{"compound": "La2S2HF", "space_group": "P-6m2", "method": "PBEsol", "hole mass (harmonic mean over directions) [m_e]": 1.037, "shear modulus (Hill average) [GPa]": 51.74, "Young's modulus (Hill average) [GPa]": 130.5, "elastic constant C11 [GPa]": 183.3, "elastic constant C12 [GPa]": 78.10}
{"compound": "CO2", "space_group": "P4_2/mnm", "system": "at 3 GPa", "method": "r2SCAN+D3(BJ)", "remark": "doubtful: two programs disagree under rVV10", "hole mass (harmonic mean over directions) [m_e]": 2.256}